Calculated properties

| formula | symmetry | case | method | result |
|---|---|---|---|---|
| Ga2La2Zn | C2/m | neutral vacancy on the Ga sublattice (V_{Ga}) (9-fold site), 30-atom host supercell | r2SCAN meta-GGA | largest displacement magnitude among host-lattice atoms 0.157 Å |
| Al6Cu2Ru | P-3m1 | Zn substitutional on Cu (Zn_{Cu}), 1 out of 8 | r2SCAN meta-GGA | D(E) averaged from about 0.4 eV below to about 0.4 eV above EF 0.351 states/eV per atom |